Simulation summary

Compound, Space group, Case, Functional, Remark, log₁₀ of the permeability Φ (atoms m⁻¹ s⁻¹) at 100 °C, log₁₀ of the permeability Φ (atoms m⁻¹ s⁻¹) at 400 °C, log₁₀ of the permeability Φ (atoms m⁻¹ s⁻¹) at 800 °C
Al (aluminum), Fm3̄m, "interstitial nitrogen (Nᵢ) diffusion, N₂ pressure of 1 bar, dilute limit assumed, compound phases excluded", r2SCAN+rVV10 + harmonic transition-state theory on rescaled r2SCAN geometries and vibrations, "the same calculation in r2SCAN missed its lab check on diffusivities; beyond the dilute limit, so only a formal value", 16.8, 17.6, 18.1
Nb₂N (diniobium nitride), P3̄1m, "interstitial hydrogen (Hᵢ) diffusion, tunneling neglected, fastest direction, which lies in the (001) plane, at 1 bar H₂, assuming a dilute solution and no compound formation", r2SCAN + harmonic transition-state theory, not checked against measurements; reaching this path from the most stable site may cost more, 11.8, 14.9, 16.4